Simulation summary

rhombohedral AlInO3(0001) surface (R-3) / DFT (r2SCAN) / surface energy 1.37 J/m²
rhombohedral AlGeLaO6Sr(02-21) surface (R3) / DFT (r2SCAN) / surface energy 1.31 J/m²
tetragonal As7In8PS32(120) surface (P-4) / r2SCAN+rVV10 / surface energy 0.43 J/m²
rhombohedral HfKN2O2Zr2(0001) surface (R3m) / DFT (r2SCAN) / surface energy 0.33 J/m²
monoclinic AcNbO4(001) surface (P2/c) / r2SCAN+rVV10 / surface energy 0.95 J/m²
CuTe (P3m1), (0001) surface / r2SCAN+D4 / surface energy 0.24 J/m²
orthorhombic CsCuS3Zr(130) surface (Cmcm) / DFT (r2SCAN) / surface energy 0.38 J/m²
orthorhombic CuGa3Nd2(114) surface (Imm2) / DFT (r2SCAN) / surface energy 1.24 J/m²
hexagonal OTi3(10-10) surface (P6/mmm) / DFT (r2SCAN) / surface energy 1.94 J/m²
orthorhombic CaVO3 (Pnma), (110) surface / DFT (r2SCAN) / surface energy 1.14 J/m²
Cu18BeO (R3m), (0001) surface / DFT (r2SCAN) / surface energy 0.13 J/m²
tetragonal Cd6In2Li3Se8Te4Tl(102) surface (P-4) / r2SCAN+rVV10 / surface energy 0.51 J/m²
tetragonal ordered Sr0.75Ca0.25O2(201) surface (P4/mmm) / DFT (r2SCAN) (remark: perhaps lowered by a distortion) / surface energy 1.06 J/m²
hexagonal HfN2Tm(20-21) surface (P63/mmc) / DFT (r2SCAN) / surface energy 1.98 J/m²
NiMn4O5 (I4/m), (001) surface / r2SCAN+U / surface energy 0.84 J/m²
PdReN2 (P63/mmc), (10-12) surface / DFT (r2SCAN) / surface energy 2.43 J/m²
rhombohedral CoFe3Ti4(11-23) surface (R-3m) / DFT (r2SCAN) / surface energy 2.62 J/m²
monoclinic O8TeTh3(10-1) surface (Cm) / r2SCAN+rVV10 / surface energy 1.06 J/m²
hexagonal AuBa3I5(20-21) surface (P-6m2) / r2SCAN+rVV10 / surface energy 0.37 J/m²
tetragonal AgAlMg2Se4(101) surface (I-42m) / r2SCAN+rVV10 / surface energy 0.64 J/m²
rhombohedral Mo3O8Zn2(0001) surface (R-3m) / DFT (r2SCAN) / surface energy 0.66 J/m²
cubic Cu4ScY(311) surface (F-43m) / DFT (r2SCAN) / surface energy 1.33 J/m²
rhombohedral Ba3O9Sc4(01-12) surface (R-3) / DFT (r2SCAN) / surface energy 0.93 J/m²
monoclinic Cs2HfO12TeW2(010) surface (C2/m) / DFT (r2SCAN) / surface energy 1.03 J/m²